Computed values

hcp Ru (20-21)[1-210] symmetric tilt grain boundary containing Al, solute at the most compressed Ru site of the GB, 1 atom per 0.72 nm² by DFT (r2SCAN) (remark: this method missed its lab check) → segregation energy from a substitutional site in bulk Ru (negative if bound) -0.17 eV